First-principles data

amorphous Si$_3$N$_4$ surface with 4.3 NH$_2$ and 4.3 NH groups per nm², surface N atom (bonded to 2 H and Si, and to C of the adsorbate; 1.1 Å below the adsorbate-free surface's top heavy atom) beside reacted benzaldehyde (inserted into a surface Si-N bond), 0.86 nm⁻² coverage
functional: r2SCAN ΔSCF on r2SCAN+rVV10 geometries
remark: its lab check passed, but had no case like this; one small patch, and a learned potential made the glass; the surface is metastable, as it has a lower form; other products may be lower
N 1s core-level binding energy (CLBE, from the surface's pre-adsorption vacuum level, aligned to one measured peak): 404.27 eV
N 1s CLS relative to the substrate component: 3.25 eV
initial-state part of BE(N 1s) − BE(substrate N 1s): 2.64 eV
N 1s XPS shift due to final-state effects, measured from the substrate's own peak: 0.61 eV

SiO$_2$(101) (α-cristobalite, single SiOH: 4.9 nm⁻²), N atom (in C7H15N2, which has no bond to the surface; bonded to H and 2 C; donating an H bond to O; one of 2 alike) of reacted N,N'-dimethyl-2,4-pentanediimine (enamine) (turned into C7H15N2 (with H from the slab, with no bond to the surface)), 0.61 nm⁻² coverage
functional: r2SCAN ΔSCF on r2SCAN+rVV10 geometries
remark: its lab check passed, but had no case like this; other products may be lower
N 1s core-level binding energy (CLBE, from the surface's pre-adsorption vacuum level, aligned to one measured peak): 405.17 eV